Q: What does ensemble Monte Carlo (on r²SCAN's valleys corrected by HSE06) give for monoclinic Li5MgZnAs3 in Cm, No. 8?
A: The electron drift velocity vd at E = 100 kV/cm is 0.98 10⁷ cm/s.

Q: What does ensemble Monte Carlo (on r²SCAN's valleys corrected by HSE06) give for tetragonal BeB2Se4 in I-4, No. 82 (bands: hse06, direction: fastest, kelvin: 300, field: 100, length: 50)?
A: The electron drift velocity vd at E = 100 kV/cm is 0.82 10⁷ cm/s, the average energy per electron in an electric field of 100 kV/cm is 0.106 eV, the transient electron drift velocity averaged over the initial 50 nm at 100 kV/cm is 0.77 10⁷ cm/s and the electron mobility parallel to the electric field (Monte Carlo) is 270 cm² V⁻¹ s⁻¹.

Task: estimate the ensemble Monte Carlo (on r²SCAN's valleys corrected by HSE06) result for CuAu-ordered InGaP2 in P-4m2.
Answer: electron drift velocity vd at E = 100 kV/cm 0.97 10⁷ cm/s

Q: What does ensemble Monte Carlo (on r²SCAN's valleys corrected by HSE06) give for trigonal ThS2 in P-3m1, No. 164 (bands: hse06, direction: fastest, kelvin: 300, field: 100, length: 50) (remark: with imaginary phonons left out)?
A: The electron drift velocity vd at E = 100 kV/cm is 0.09 10⁷ cm/s, the average energy per electron in an electric field of 100 kV/cm is 0.063 eV, the transient electron drift velocity averaged over the initial 50 nm at 100 kV/cm is 0.09 10⁷ cm/s and the electron mobility parallel to the electric field (Monte Carlo) is 11 cm² V⁻¹ s⁻¹.

Task: estimate the ensemble Monte Carlo (on r²SCAN's valleys corrected by HSE06) result for tetragonal Be5ZnAs2Se3 in I-4m2, No. 119 (bands: hse06, direction: fastest, kelvin: 300, field: 100, length: 50) (remark: with couplings borrowed from higher states).
Answer: electron drift velocity vd at E = 100 kV/cm 0.29 10⁷ cm/s, average energy per electron in an electric field of 100 kV/cm 0.048 eV, transient electron drift velocity averaged over the initial 50 nm at 100 kV/cm 0.29 10⁷ cm/s and electron mobility parallel to the electric field (Monte Carlo) 32 cm² V⁻¹ s⁻¹

Task: estimate the ensemble Monte Carlo (on r²SCAN's valleys corrected by HSE06, with an input set by hand) result for monoclinic Li3MgGeP3 in Cm, No. 8 (bands: hse06, direction: fastest, kelvin: 300, field: 100, length: 50, deformation: 1.4) (remark: with an input chosen by hand, with couplings borrowed from higher states).
Answer: electron drift velocity vd at E = 100 kV/cm 1.54 10⁷ cm/s, average energy per electron in an electric field of 100 kV/cm 0.104 eV, transient electron drift velocity averaged over the initial 50 nm at 100 kV/cm 1.51 10⁷ cm/s and electron mobility parallel to the electric field (Monte Carlo) 330 cm² V⁻¹ s⁻¹

Task: estimate the ensemble Monte Carlo (on r²SCAN's valleys corrected by HSE06) result for rhombohedral HgGa2Se2 in R-3m, No. 166.
Answer: electron drift velocity vd at E = 100 kV/cm 0.58 10⁷ cm/s

Q: What does ensemble Monte Carlo (on r²SCAN's valleys corrected by HSE06) give for orthorhombic InAsSe in Pnma, No. 62?
A: The electron drift velocity vd at E = 100 kV/cm is 0.71 10⁷ cm/s.

Q: What does ensemble Monte Carlo (on r²SCAN's valleys corrected by HSE06) give for orthorhombic SiS2 in Ibam, No. 72 (remark: with couplings borrowed from higher states)?
A: The electron drift velocity vd at E = 100 kV/cm is 0.55 10⁷ cm/s.